First-principles data

Calculations on the etch step (*O)2SiF2 + HF(g) + HF(g) → (*O)SiF3 + *OH + HF(g) (HF breaking the Si-O back bond, with a second HF as the proton's relay; once the site has reacted with 1 HF) on amorphous SiO2 surface with 4.1 OH nm⁻² (initial bond lengths at one Si site: Si–F 1.57 and 1.58 Å, Si–O 1.59 and 1.61 Å, cell area 1.45 nm²) with HSE06-D3(BJ)//r2SCAN+rVV10 (remark: r2SCAN+rVV10 missed its lab check on barriers; one patch of a glass that a learned potential made; one site of one small amorphous model; the surface is metastable, as it has a lower form) yield an activation energy from the adsorbed state of 1.35 eV, a TS energy relative to separated reactants of 0.15 eV and an activation energy of the reverse reaction, measured from the adsorbed products of 1.25 eV.
Calculations on the reaction SiCl3* + H* → SiCl2* + HCl(g) (elimination from an adsorbed fragment; the group's Cl leaves with the other site's H, and its Si atom bonds to that site) at two bonded surface atoms (Si-SiCl3 and Si-H) on Si(110) (rest of the surface covered with H) (1.25 nm² supercell) with r2SCAN+rVV10 (remark: not checked against measurements) yield a reaction barrier of 2.99 eV and a reverse barrier height measured from the adsorbed product state of 0.69 eV.